Computed values

We ran r2SCAN on boron impurity at the (11-23)[1-100] symmetric tilt boundary in hexagonal close-packed ruthenium (substituting for Ru 1.2 Å from the boundary plane, one solute atom per 0.83 nm²) (remark: this method missed its lab check) and found that its segregation energy from an interstitial site in bulk Ru (negative if bound) is -0.58 eV.